Computed values

| compound | space group | system | theory | remark | result | experiment |
|---|---|---|---|---|---|---|
| VS₂ | P31m, No. 157 | - | r2SCAN+rVV10 | - | modulus of elasticity in shear 32 GPa; Young modulus 77 GPa | - |
| V2O5 | C2/m | (100) surface | r2SCAN+U+rVV10 | - | IP 7.98 eV | - |
| Sc4MgCl | P-6m2 | face: (0 0 1) | r2SCAN+rVV10 | - | average surface energy of the equilibrium crystal shape 0.88 J m-2; area fraction of the dominant facet family in the Wulff shape 40 %; flatness of the equilibrium crystal habit 1.87; elongation of the Wulff shape 1; sphericity of the Wulff shape 0.87; formation energy ΔEf for a 5 nm crystallite -0.322 eV atom⁻¹ | - |
| MgCuO₂ | Cmme, No. 67 | - | HSE06 (on a learned potential's structures, which DFT didn't relax again where its forces were small, with any size correction from that potential's own relaxations, and in HSE06's lattice) | here with no correction for the supercell's size | HSE06 hybrid-functional diffusion barrier of oxygen vacancies along the easiest route 2.00 eV | - |
| Ti₂₁Y₆C₂₆ | Fm3̄m, No. 225 | - | r2SCAN | the magnetic order is undecided | net spin moment 0.02 μB per atom | - |
| (110) TiLi₄O₄ surface | Cmcm, No. 63 | - | r2SCAN | - | IP 5.41 eV | - |
| PbSb2O6-type SrSb₂O₆ | - | H interstitial defect | the study of a defect in DD-RSH-CAM (with r2SCAN+rVV10's lattice and size correction) | - | DD-RSH-CAM defect formation energy of the +1 hydrogen interstitial at the valence band edge (relative to gaseous H₂) -4.05 eV | - |
| LuYO3 | P63/mmc | - | HSE06 | - | calculated min. direct gap 4.81 eV; calculated fundamental gap including spin–orbit effects 4.80 eV | - |
| ScLiS₂ | R3̄m, No. 166 | - | r2SCAN | - | calculated min. direct gap 2.79 eV | - |
| RuSbAs | Pmn2₁, No. 31 | - | r2SCAN+rVV10 | - | ρ_calc 8.69 g/cm^3; energy relative to competing phases 22 meV atom⁻¹; cohesive energy (E_coh) 4.54 eV atom⁻¹ | RuSbAs (loellingite, Pnnm): density 8.45 g/cm³ (298 K) |
| HfGeO₄ | I4₁/amd, No. 141 | - | r2SCAN | - | ρ_calc 7.52 g/cm^3; energy relative to competing phases 20 meV atom⁻¹; cohesive energy (E_coh) 6.41 eV atom⁻¹ | - |
| Bi₂Se₂S | P3̄c1, No. 165 | - | rev-vdW-DF2 | - | average volume per atom 29.3 Å^3/atom | - |
| Zn3W3O8 | R3m | - | r2SCAN | - | average volume per atom 11.1 Å^3/atom | - |
| (100) Sn₃Te surface | P4/mmm, No. 123 | - | r2SCAN+rVV10 | - | E_vac − EF 3.90 eV | - |
| SrPH | P2₁/m, No. 11 | - | HSEsol | - | calculated min. direct gap 1.42 eV; ρ_calc 3.28 g/cm^3; energy relative to competing phases -65 meV atom⁻¹ | - |
| BeS | Pc, No. 7 | - | r2SCAN | - | formation enthalpy -1.14 eV atom⁻¹ | BeS (F-43m): formation enthalpy -55.8 kcal/mol (298 K) |